Calculated properties

crystal, system, method, remark, "barrier to permeation (highest point of the easiest path through the glass, relative to the free gas) [eV]", "barrier to diffusion (highest point of the easiest path through the glass, relative to the lowest site) [eV]", zero-point correction to the barrier to permeation [eV]
"amorphous SiO2 of ordinary density, built by bond switching", "one HCl molecule, at one cell's bottleneck, centred 2.49 Å from the nearest atom of the undisturbed glass, closest contact H to O 2.55 Å", r²SCAN+rVV10, "not checked against measurements; the glass is a bond-switching model; the gas only turns or shifts at the saddle; the top is approximate, as no saddle converged", 0.40, 0.84, 0.06